Calculated properties

formula  symmetry  case  theory  remark  isotropic component of the aluminum-27 hyperfine interaction [MHz]  ²⁷Al dipolar hyperfine coupling b (A_∥ = a_iso + 2b) [MHz]
aluminum nitride  -  (Hf_Al + Hf_Al) complex, charge -1, spin 1/2, about Cs symmetry, nucleus: Al with 4 N at 1.80 to 1.90 Å, 3.2 Å from the atom with the most spin, mean of 2 alike  hybrid DFT (HSE06)  the isotropic part lacks core polarization  15.7  1.16
alpha-aluminum oxide  R-3c  (Si_Al + Hf_Al) complex, charge +1, spin 1/2, about C3 symmetry, nucleus: Al with 6 O at 1.80 to 2.10 Å, 2.94 Å from the atom with the most spin, mean of 3 alike  DD-PBE0 on HSE06 geometries  this charge is never the stable one; the isotropic part lacks core polarization  -3.11  0.58